- Ti5Sn3 (space group P63/mcm): vdW-DF2 density of states within about 0.4 eV of the Fermi level 0.978 states/eV per atom